DFT results

r2SCAN+rVV10 gives Ba2YPuS6 in P21/c a formation energy per atom of -2.12 eV per atom.
r²SCAN gives Pb$_2$Cu(BO$_3$)$_2$ in P2$_1$/c a formation energy per atom of -1.82 eV per atom.
r2SCAN+rVV10 predicts that RbNaSrBr$_4$ in P2$_1$/m has a formation energy per atom of -2.05 eV per atom.
r²SCAN predicts that Pb2ZnNpO8 in Cmmm has a formation energy per atom of -1.71 eV per atom.